## Na-Li-Pt-Al compound NaLiPt4Al8 in R-3m, no. 166
DFT-r2SCAN results
shear modulus: 44 GPa
modulus of elasticity: 108 GPa

## hafnium molybdenum carbide (Hf4MoC5) in I4/m, no. 87
DFT-r2SCAN results
shear modulus: 198 GPa
modulus of elasticity: 475 GPa